{"formula": "cubic GaP", "sg": "No. 216", "case": "nickel interstitial at the Ga-core 30-degree Shockley partial, Burgers vector 1/6⟨112⟩, line along ⟨110⟩, glide plane (111), core structure: glide set, with its core atoms paired along the line, one defect per 15.4 Å of line", "xc": "DFT (r2SCAN)", "dNN(Ni) at the dislocation core, q = 0 [Å]": 2.23, "net atomic charge of Ni at the dislocation core from Löwdin population analysis, charge state 0 [e]": 0.53, "lowest-energy site to core center distance (q = 0) [Å]": 1.3, "excess Voronoi volume, in the undecorated dislocation core, of the lowest-energy site for defect charge 0 [%]": 3.8}
{"formula": "H abstraction from SiH₄* forming SiH₃* and H* on Mo(321) functionalized with 1.8 acac per nm²", "case": "1.67 nm² cell, acac: acetylacetonate", "xc": "harmonic transition-state theory on RPBE//rev-vdW-DF2", "remark": "an adsorbed state may be short-lived; it may split as it lands; the layer has a lower arrangement that the search missed", "log10 kf(200 °C) in s⁻¹": 12.7, "log10 kf(300 °C) in s⁻¹": 12.8, "log10 kf(400 °C) in s⁻¹": 12.8}
{"formula": "orthorhombic Ni₂Si", "sg": "No. 62", "case": "vacancy-mediated migration of Cr, Ni-site species + V_Ni pair, cell setting with b < a < c", "xc": "optB86b-vdW on r2SCAN geometries", "remark": "not checked against measurements; activation energies built on it missed their lab check", "energy barrier for migration parallel to [010] [eV]": 1.43, "upper-bound migration barrier for diffusion in the (100) plane [eV]": 1.74, "upper bound on the migration barrier for three-dimensional diffusion [eV]": 1.81, "E_saddle,max (solute hops) − E_min (solute–vacancy pair) [eV]": 1.19}
{"formula": "TiN(111), with a full layer of NH in the places of the next N", "case": "reaction N-H* + SiH2(NEt2)2 → N-SiH2(NEt2)* + HNEt2 (first ligand exchange), periodic surface cell, 0.93 nm²", "xc": "rev-vdW-DF2//r2SCAN+rVV10", "remark": "not checked against measurements; the by-product is still bonded", "reaction energy ΔE, separated reactants → adsorbed products (before desorption) [eV]": 0.09, "desorption energy of the gaseous product [eV]": 0.36}